First-principles data

According to r²SCAN, Mg$_2$NiZn$_2$ (space group C2/c, monoclinic) has a real relative permittivity (n² − k²) at 633 nm of -9.6 and an Im(ε) at 633 nm of 22.
At the r2SCAN+U level, RbCrUO$_6$ (space group P2$_1$/c, monoclinic) shows a nearest-neighbour bond length d(Cr–O) of 1.58 angstrom, a nearest-neighbour bond length d(U–O) of 1.81 angstrom and a nearest-neighbour bond length d(Rb–O) of 2.86 angstrom.
At the r²SCAN level, LaMg$_4$Ga$_2$ (space group P4$_2$/mnm, tetragonal) shows a L* of 84, an a* value of 1, a CIELAB b* of 2 and a C*$_{ab}$ of 3.
According to r2SCAN+rVV10, Y8Ge3PSe3 (space group R-3m) has an interstitial electron count per f.u. of 0.12.